Calculations on a defect pair of substitutional N and substitutional As in diamond (carbon) (charge +1, spin 1/2, about Cs symmetry, nucleus: C with 4 C at 1.53 to 1.54 Å, 3.71 Å from the atom with the most spin, mean of 2 alike) with r2SCAN on HSE06 geometries (remark: in a test radical the isotropic part was over 25% off the all-electron value) yield an A_iso(¹³C) of 14.2 MHz and a dipolar ¹³C hyperfine coupling constant T (A∥ = a_iso + 2T) of 1.39 MHz. Calculations on Mo substituting for Si in zinc-blende carborundum (3C polytype, charge 0, spin 1, about Td symmetry, nucleus: C with 4 Si at 1.89 Å, 3.62 Å from the atom with the most spin, mean of 12 alike) with HSE06 yield an A_iso(¹³C) of -0.19 MHz, a dipolar ¹³C hyperfine coupling constant T (A∥ = a_iso + 2T) of 0.38 MHz and an integrated spin magnetization in the atom's Voronoi volume of 0.001 electrons.